Computed values

[HSE12s] scandium indium sulfide ScInS3, two-dimensional (2D) nanosheet: E_vac − E_CBM = 4.1 eV
[r2SCAN] 6R-TaS2 (R3m), As substituting for Ta (site 2 of 2), 1 in 8: N(E) within ~0.4 eV of E_F = 0.323 states/eV per atom
[BEEF-vdW] intermetallic Cu5Ag4 (I4/mmm): N(E) within ~0.4 eV of E_F = 0.273 states/eV per atom
[PBEsol+D3(BJ)] Sn2SiGe3Se12 (P1) (remark: doubtful: it includes the strain energy of another functional's geometry): mixing enthalpy with respect to C2/c SnGe2Se6 and C2/c SnSi2Se6 = -0.585 meV atom⁻¹
[HSE06] Ga6Al2As7Sb (Pmm2): theoretical largest E_g near the Fermi energy = 1.355 eV, theoretical energy gap between occupied and unoccupied states = 1.355 eV
[r2SCAN] Hf2TaS4Se2 (P-3m1): N(E) within ~0.4 eV of E_F = 0.257 states/eV per atom
[PET-MAD-S 1.6 (machine-learned potential)] In5Al2P4Sb3 (Cm), neutral V_In (site 1 of 5), 42-atom cell, μ_i = μ_i(pure element): defect formation energy = 1.9 eV
[optB86b-vdW] zinc telluride ZnTe (F-43m): theoretical E_g^dir = 1.145 eV; vs experimental value: band gap = 2.26 eV (298 K)
[r2SCAN] intermetallic FeCo6Ga3 (P21/m), (010)-oriented surface, film 4.0 angstroms in thickness: average nearest-neighbour interatomic distance = 2.376 angstrom, slab thickness between the outermost nuclei = 2.579 angstrom, closest atom–atom distance = 2.310 angstrom
[HSE06] manganese nickel fluoride MnNiF6 (R-3), (11-20)-oriented surface, film 9.9 angstroms in thickness: theoretical electronic band gap = 0.5 eV
[PBEsol] VNbO4 (C2/c): magnetization M = 0.3 μB/atom
[PBEsol] Mg4Cu5Zn (P4/mmm): N(E) within ~0.2 eV of E_F = 0.273 states/eV per atom